Within r2SCAN+rVV10, a surface O atom (bonded to Ge, and to Ga of the adsorbate; level with the adsorbate-free surface's top heavy atom) beside the adsorbed product of the step O-H* + GaMe3 → O-GaMe2* + CH4 on germanium (100) surface (2×1) whose dimers each carry one hydrogen atom and one OH group, with all the groups on the same side of the row (coverage 0.78 per nm²) (remark: the product may have lower forms) is found to have an internuclear distance of the oxygen-germanium bond of 1.74 Å and an interatomic distance of the O-Ga bond (substrate to adsorbate) of 1.86 Å.